Simulation summary

* CaMg2MoN4 [Pmn2_1]: r²SCAN ΔE(VB1–VB2) 0.01 eV
* Sn2AsP [R3m]: r²SCAN+rVV10 ΔE(VB1–VB2) 0.30 eV
* Tl3ErTm2Te6 [C2/m]: r²SCAN+rVV10 ΔE(VB1–VB2) 0.91 eV
* LiNbSiO5 [C2/c]: r²SCAN ΔE(VB1–VB2) 0.15 eV
* NaYS2 [R-3m]: r²SCAN ΔE(VB1–VB2) 0.00 eV
* KNaPrNbO5 [P4/nmm]: r²SCAN ΔE(VB1–VB2) 0.37 eV
* Cs3HoNb2O8 [P-3m1]: r²SCAN ΔE(VB1–VB2) 0.00 eV
* Rb3Mg2Br7 [Cmmm]: r²SCAN+rVV10 ΔE(VB1–VB2) 0.00 eV
* Sr2(SO3)(SO4) [Cm]: r²SCAN ΔE(VB1–VB2) 0.88 eV
* Na4CdZnSi4O12 [C2]: r²SCAN ΔE(VB1–VB2) 0.00 eV
* Sr3GaSb3 [P2_1/c]: r²SCAN+rVV10 ΔE(VB1–VB2) 0.02 eV
* Ra4PbF10 [R-3m]: r²SCAN ΔE(VB1–VB2) 1.08 eV